First-principles data

formula & space group & theory & remark & formation energy referenced to the F-43m phases of TiNiSi and TiNiGe [meV per atom] \\
\hline
Ti$_2$Ni$_2$SiGe & P-4m2, no. 115 & PBE0 & doubtful: it includes the strain energy of another functional's geometry & 0.189 \\